NbAu₃ (space group P4/mmm, No. 123) / DFT (r2SCAN) / electron-phonon resistivity at 300 K 13.7 μΩ cm
SrTaIr₂Al (space group I4̄m2, No. 119), on the lattice of SrHfIr2Al / DFT (r2SCAN) / electron-phonon resistivity at 300 K 48.5 μΩ cm
NbW₃CN₃ (space group Amm2, No. 38) / DFT-PBEsol / electron-phonon resistivity at 300 K 24.0 μΩ cm
NbWMo2 (space group P4/mmm) / DFT (r2SCAN) / electron-phonon resistivity at 300 K 4.2 μΩ cm
BaHfAu₂Ga₂ (space group P6̄m2, No. 187) / DFT-PBEsol / electron-phonon resistivity at 300 K 59.4 μΩ cm
LaPd4Ag2 (space group I4/mmm) / DFT-PBEsol / electron-phonon resistivity at 300 K 18.3 μΩ cm
HfTaC₂ (space group R3̄m, No. 166) / DFT (r2SCAN) / electron-phonon resistivity at 300 K 16.7 μΩ cm
WC-type molybdenum phosphide, -2% biaxial strain in the (11-20) plane / DFT (r2SCAN) / electron-phonon resistivity at 300 K 10.5 μΩ cm